First-principles data

strained cells' levels (r2SCAN, without spin-orbit coupling) predicts that CuBe2BS4 (Pc) (temperature: 300, bands: hse06, carriers: holes, doping: 19) has a valence-band deformation potential of 1.7 eV. strained cells' levels (r2SCAN, without spin-orbit coupling) predicts that 2H-zinc sulphide (temperature: 300, bands: hse06, carriers: holes, doping: 19) has a valence-band deformation potential of 1.9 eV. r²SCAN gives Zn2GeS4 (I-4) (temperature: 300, carriers: holes, doping: 19) a valence-band deformation potential of 1.4 eV, a high-frequency dielectric constant used as input to AMSET of 5.7, a static dielectric constant εs (AMSET input) of 8.8, an effective POP energy of 36 meV and a P-wave modulus M as provided to AMSET of 92 GPa. r²SCAN predicts that Rb₃Au₃Sb₂ (rubidium gold antimonide) (No. 166) (temperature: 600, carriers: holes, doping: 19) has a valence-band deformation potential of 1.0 eV and a high-frequency dielectric constant used as input to AMSET of 8.1. strained cells' levels (r2SCAN, without spin-orbit coupling) gives BiAlBr6 (R3) (temperature: 300, bands: hse06, carriers: holes, doping: 19) a valence-band deformation potential of 1.7 eV. strained cells' levels (r2SCAN, without spin-orbit coupling) predicts that Ca2 O6 Rb2 Te1 (No. 12) has a valence-band deformation potential of 2.7 eV. r²SCAN predicts that Li1 Sb1 Te2 (No. 166) (temperature: 300, carriers: holes, doping: 19) has a valence-band deformation potential of 2.2 eV and a high-frequency dielectric constant used as input to AMSET of 17.2. strained cells' levels (r2SCAN, without spin-orbit coupling) gives ordered Ga₀.₅Al₀.₅S (No. 156) (temperature: 300, bands: hse06, carriers: holes, doping: 19) a valence-band deformation potential of 3.7 eV. strained cells' levels (r2SCAN, without spin-orbit coupling) gives LiCoS2 (P-3m1) (temperature: 300, bands: hse06, carriers: holes, doping: 19) a valence-band deformation potential of 1.1 eV. PBEsol predicts that Na1 Sb1 Te2 (No. 166) (temperature: 600, carriers: holes, doping: 19) has a valence-band deformation potential of 2.2 eV, a high-frequency dielectric constant used as input to AMSET of 16.3, a static dielectric constant εs (AMSET input) of 50.1, an effective POP energy of 20 meV and a P-wave modulus M as provided to AMSET of 55 GPa. strained cells' levels (r2SCAN, without spin-orbit coupling) predicts that wurtzite-stannite copper zinc silicon sulfide (temperature: 300, bands: hse06, carriers: holes, doping: 19) has a valence-band deformation potential of 1.3 eV. strained cells' levels (r2SCAN, without spin-orbit coupling) gives Ga₂Al₄O₉ (gallium aluminum oxide) (No. 165) (temperature: 300, bands: hse06, carriers: holes, doping: 19) a valence-band deformation potential of 1.5 eV. strained cells' levels (r2SCAN, without spin-orbit coupling) gives tetragonal perovskite PTO (temperature: 300, bands: hse06, carriers: holes, doping: 19) a valence-band deformation potential of 2.4 eV. strained cells' levels (r2SCAN, without spin-orbit coupling) predicts that Li6BeO4 (Fd-3m) (temperature: 300, bands: hse06, carriers: holes, doping: 19) has a valence-band deformation potential of 2.5 eV. strained cells' levels (r2SCAN, without spin-orbit coupling) predicts that ZnBe₄S₅ (zinc beryllium sulfide) (No. 4) has a valence-band deformation potential of 2.3 eV.